Computed values

compound  symmetry  case  theory  remark  result
amorphous indium gallium oxide with an atomic In:Ga ratio of 1:2  -  Ga atom (bonded to 6 O; to 5 O without the defect; 3.04 Å from the defect) at an O vacancy (charge +2; the missing O was bonded to 1 In and 2 Ga; nearest metals Ga at 1.7 Å, Ga at 2.0 Å, In at 2.5 Å, Ga at 3.0 Å and Ga at 3.0 Å)  LAK on r2SCAN geometries  such values missed their lab check; a learned potential made the glass  nuclear quadrupole coupling constant C_Q of ⁷¹Ga 22.4 MHz
aqueous cleavage of the Si-N bond of Si(SiH3)2(NH2)-NHSiH3 (a cluster model of silicon-rich nitride) by HF with H3O⁺  -  3 further explicit waters, etchant at 1 mol/L, its parts already together, associative path  ωB97M-V/SMD//B3LYP-D4  this method missed its lab check; the change with temperature is unreliable; probably overstates the barrier, as another protonated group would leave first; rough, as its top isn't a saddle; ωB97M-V's Si-N barriers are far below those from measured etch rates  activation free energy at 80 °C (largest rise from the reactants or any earlier minimum) 20.8 kJ/mol; per-bond log10 TST rate (rate in s⁻¹) for 1 M preassociated etchant at T = 80 °C 9.8
Ti2AlN  P63/mmc, no. 194  B_i diffusion  r2SCAN+rVV10 on rescaled r2SCAN geometries  not checked against measurements  diffusion barrier in the (001) plane without zero-point correction 1.19 eV; E_m in the (001) plane (incl. r2SCAN ZPE) 1.18 eV
amorphous indium gallium zinc oxide with an atomic ratio of In:Ga:Zn = 1:1:2  -  O atom (bonded to 1 In and 3 Zn at 1.96 to 2.27 Å), defect-free, quenched sample 7  r2SCAN  such values missed their lab check; a learned potential made the glass  C_Q(¹⁷O) -1.82 MHz; EFG asymmetry parameter η 0.66
tetragonal rutile SnO2  -  Mn incorporated on the Sn sublattice (Mn_Sn), charge -1, spin 2, about C2h symmetry, nucleus: Mn with 6 O at 1.95 to 2.12 Å, part of the defect and with the most spin  DD-PBE0 on HSE06 geometries  transition-metal guests' couplings missed their lab check; the orbital term is left out, and may be large  ⁵⁵Mn isotropic hyperfine coupling constant -148 MHz; ⁵⁵Mn dipolar HFC constant (A∥ − A_iso)/2 -31.2 MHz
rutile TiO2  P42/mnm, no. 136  Hg incorporated on the Ti sublattice (Hg_Ti), net spin 1 μB at charge -1 and 0 μB at charge -2  HISS  one charge is never the lowest (negative U); depends on the cell's size; such barriers missed their lab check, and real ones can be far lower  electron capture barrier E_b (classical, CCD, initial charge state q = -1) 0.90 eV; Marcus barrier for electron capture in charge state -1 0.94 eV
α-cristobalite SiO2(101) surface with 4.9 single silanol groups/nm²  -  reaction O-Si(SiCl3)Cl2* + iPrOH → O-Si(SiCl3)Cl(OiPr)* + HCl (co-reactant's ligand exchange; following O-H* + Si2Cl6 → O-Si(SiCl3)Cl2* + HCl; the grafted Si is bonded to one O of the surface; SiCl3 = trichlorosilyl), 1.63 nm² cell  HSE06-D3(BJ)//r2SCAN+rVV10  not checked against measurements  adsorption energy prior to reaction (negative values indicate binding) -0.87 eV; final-state energy with the by-product desorbed, referenced to the isolated reactants -0.28 eV; reaction energy ΔE_r before product desorption, referenced to the separated reactants -0.80 eV; desorption energy of the gaseous byproduct 0.53 eV
Cu2O(111) (clean surface)  -  surface Cu atom (bonded to H and O, and to C of the adsorbate; 0.6 Å below the adsorbate-free surface's top heavy atom) beside reacted AlEt3 (split into C4H10Al (on Cu and O) and C2H5O (with O from the slab, with no bond to the surface)), coverage 0.81 per nm²  r2SCAN ΔSCF on r2SCAN+rVV10 geometries  its lab check passed, but had no case like this; another termination may be more stable; the surface is metastable, as it has a lower form; other products may be lower; less sure for a transition metal in a compound  copper 2p3/2 core-electron binding energy shift (ΔCEBE) from the same level in the substrate 0.62 eV; initial-state term of ΔE_B(Cu 2p3/2) relative to the substrate line 0.19 eV; final-state (screening) contribution to the Cu 2p3/2 binding energy shift from the substrate line 0.43 eV